First-principles data

gas-phase dissociative ionization e⁻ + Ga(iPr)2 → Ga(iPr)⁺ + iPr + 2 e⁻ by CCSD(T)//ωB97X-D3(BJ) (remark: not checked against measurements) -> minimum energy thermochemically required for the reaction at 0 K 8.27 eV
gaseous MoOCl(NH2)⁻, anion of: amidochlorooxomolybdenum by ωB97M-V//ωB97X-D3(BJ) -> ground-state spin multiplicity (2S + 1) 2
bare Mo(110), C atom (bonded to H, 2 C and Ru; one of 4 alike) of intact adsorbed Ru(EtCp)2, coverage 0.89 per nm² by PBEsol ΔSCF on r2SCAN+rVV10 geometries (remark: its lab check passed, but had no case like this; partly dissociated, with a bond stretched by over 18%) -> C 1s core-level binding energy (CLBE, Fermi-level reference, aligned to one measured peak) 284.51 eV
the reaction SiIN(C(CH3)(NCH(CH3)2))(CH(CH3)2)* → SiN(C(CH3)(NCH(CH3)2))(CH(CH3)2)* + I* on Ni/Si-terminated NiSi(111) by rev-vdW-DF2 (remark: this method missed its lab check; the surface itself rearranges; the saddle has no imaginary mode on a rigid slab) -> energy barrier for the surface reaction from the adsorbed initial state 0.10 eV
substitutional N on the O site in amorphous In-Zn-O (In:Zn = 1:3), E_F = E_C, with ½N2 and ½O2 as reference states by hybrid DFT (HSE06) (remark: a learned potential made the glass; not checked against measurements, and a related check on crystals missed; a single hole may be bound too weakly) -> root-mean-square deviation of the formation energy from its site average, charge 0 0.17 eV
the aqueous reaction H3PO4 + [Si(OH)3(OGa(OH)3)]⁻ → [P(O)(OH)2(OGa(OH)3)]⁻ + Si(OH)4, undissociated molecules at 1 mol/L in pure water, no explicit solvent by DLPNO-CCSD(T)/CBS//B3LYP-D4 plus ωB97M-V/SMD solvation (remark: checked against only a few measurements) -> G(products) − G(reactants) at 25 °C -35.7 kJ/mol
bare (110) face of NiAl vs. amorphous SiO2 with 4.1 OH per nm², initial uptake of Mo(CO)6 with no inhibitor, at 10 Pa precursor by transition-state theory on r2SCAN+rVV10 (no better than guessing on published processes) (remark: this method missed its lab check on sticking probabilities; first steps on ideal surfaces, not a film's selectivity; one patch of a glass that a learned potential made; the slab has a lower form; this approach missed its lab check on selectivity) -> log₁₀ of the uptake-rate ratio of NiAl(110) to SiO2 at 150 °C 9.9, log₁₀ of the uptake-rate ratio of NiAl(110) to SiO2 at 250 °C 7.9
otherwise H-terminated Si(001)-2×1, band of the Ge-N stretch of NH2 bonded to Ge (mixed with the wag of NH2 bonded to Ge; the lower in wavenumber of 2 such; one mode per cell) at the reacting site after the step NH3(g) → NH2* + H* (at the two atoms of one dimer (bare Ge and bare Ge)), slab model with a cell area of 2.4 nm² by DFT-PBEsol (remark: the product may have lower forms) -> band position (harmonic approximation) 506 cm⁻¹
O vacancy near the interface of amorphous HfO2 on monolayer MoS2, a-HfO2 side, 5.2 Å from interface 1, site with 4 Hf nearest neighbors by HISS (remark: one site in one model; one charge is only metastable; the same calculation in HSE06 missed its lab check) -> CTL (+1/0) referenced to the VBM of single-layer MoS2 2.79 eV
zinc-blende GeSi [F-43m], interstitial H, ordered model, charge -1 by DFT (r2SCAN) -> on-site IFC of H (softest axis) 2.4 eV/Å², on-site IFC of H (intermediate axis) 2.4 eV/Å², on-site spring constant k_max of hydrogen in the direction of greatest stiffness 7.4 eV/Å²
porous organosilicate glass (SiCOH) with two methyl groups to three Si (modelled as Si27C18O45H54), one Kr atom, at one cell's lowest site, centred 3.05 Å from the nearest atom of the undisturbed glass, closest contact Kr to H 3.11 Å, at rest by r2SCAN+rVV10 (remark: the glass is a bond-switching model) -> largest harmonic wavenumber of the guest species with the host immobilized 40 cm⁻¹, 2nd highest harmonic frequency of the guest (host atoms fixed) 30 cm⁻¹, 3rd highest harmonic frequency of the guest (host atoms fixed) 20 cm⁻¹
HO2⁻-mediated Si–H bond oxidation of the Si model cluster Si(SiH3)F2–H in water, stepwise oxidative pathway, 1 M etchant, 3 added explicit waters by LC-ωPBE-D3(BJ)/SMD//B3LYP-D4 (remark: this method missed its lab check; the change with temperature is unreliable) -> log10 of the Eyring rate constant per bond (s⁻¹) at 80 °C and 1 M etchant -0.3